Computed values

crystal, system, theory, remark, stable charge state across the GaN band gap [e]
three-N-backbonded Ga dangling bond plus NH2 near the interface between Si3N4 and the polar faces of GaN, 0.6 Å into the GaN from its (0001) gallium-face interface with Si3N4 (interface 1), HSE06, one site in one model; shallow levels aren't counted; a lower structure may be missing; its depth differs with its charge, 0.00